Computed values

BaNiSn₂ [No. 63] by r²SCAN => calculated Eg 0.00 eV